| Compound | System | Functional | Remark | Thermochemical threshold at 0 K [eV] |
|---|---|---|---|---|
| gas-phase ion-pair dissociation e⁻ + CrO2Cl2 → CrOCl2⁺ + O⁻ + e⁻ | - | CCSD(T)//ωB97X-D3(BJ) | not checked against measurements; some of this molecule's thresholds have a large triples correction; spin-contaminated | 13.46 |
| the gas-phase ion-pair formation e⁻ + Hhfac → CF3CCHC(O)CF3⁺ (rearranged) + OH⁻ + e⁻ | parent molecule: hexafluoroacetylacetone (enol) | B2GP-PLYP-D3(BJ)//ωB97X-D3(BJ) | not checked against measurements | 11.82 |